DFT results

crystal & symmetry & case & theory & remark & largest spin moment on one atom [μB] \\
\hline
MgV$_2$Cl$_6$ & No. 12 & nanosheet, 2 ML & HSE12 & not the ground state & 2.653 \\
Ra$_2$LaOsO$_6$ & No. 225 & - & HSEsol & not the ground state & 1.684 \\
Lu$_2$SiO$_5$ & No. 14 & Hf$_{\mathrm{Lu}}$ (site 2 of 2), 1 of 8 replaced & DFT-PBEsol & doubtful: differences from other cells or methods may come from unequal k-meshes, smearings or other settings & 0.237 \\
CrPO$_5$ & No. 85 & nanosheet, 1L nanosheet & HISS & - & 0.984 \\
Ca$_2$Al$_2$O$_5$ & No. 46 & Sb$_{\mathrm{Ca}}$, 1 of 8 replaced & DFT-r2SCAN & doubtful: the result may have an error that comes from the set-up or the analysis & 0.156 \\
UO$_2$Br & No. 63 & nanosheet, 2 ML & HSE06+D3(BJ) & - & 0.867 \\
Ru$_2$Ir$_9$Co & No. 123 & - & DFT-r2SCAN & doubtful & 1.881 \\
Ca$_4$Ni$_4$OF$_{23}$ & No. 1 & - & DFT-r2SCAN & - & 0.848 \\
Ti2FeCoSb2 & I-42d & (110) surface, 8.3 Å film & DFT-r2SCAN & doubtful & 2.366 \\
InSnCrF$_6$ & No. 143 & nanosheet, 1L nanosheet & rev-vdW-DF2 & - & 2.804 \\
KNaPuCl$_6$ & No. 8 & - & LDA+U & - & 4.335 \\
Np$_4$SO$_3$ & No. 221 & - & TASK & - & 4.354 \\
MnCoO4 & C2/m & - & r2SCAN+D3(BJ) & - & 2.678 \\
GdNi$_2$O$_4$ & No. 88 & - & DFT-HSE06 & - & 6.943 \\
FrK$_2$CrO$_4$ & No. 121 & (100) slab, t$_{film}$ = 12.7 Å & DFT-HSE06 & - & 0.839 \\
monoclinic AlNbO$_4$ & - & Ir$_{\mathrm{Nb}}$, doped with 16.7% iridium & HISS & doubtful: differences from other cells or methods may come from unequal k-meshes, smearings or other settings & 0.887 \\
MoI3 & Pmmn & - & DFT-r2SCAN & - & 2.196 \\
NiWO$_4$ & No. 14 & (001) slab, t$_{film}$ = 5.0 Å & DFT-HSE06 & - & 1.722 \\
WMnPd$_{14}$ & No. 123 & neutral W$_{\mathrm{Pd}}$ (site 4 of 5), 32-atom simulation cell & HISS & - & 4.485 \\
Rb2ReI6 & Fm-3m & (111) surface, 13.0 Å film & DFT-PBEsol & not the ground state & 2.118 \\
MnTe2S6 & C2/m & sheet, 2 layers & r2SCAN+rVV10 & - & 3.045 \\
CaIrO$_3$ & No. 63 & (110) slab, t$_{film}$ = 12.1 Å & DFT-HSE06 & doubtful & 0.557 \\
TlCu2BiCl6 & R-3 & Pb substituting for Bi, 1 in 4 & DFT-r2SCAN & - & 0.120 \\
V$_8$O$_{19}$N & No. 1 & - & revTPSS & - & 0.522 \\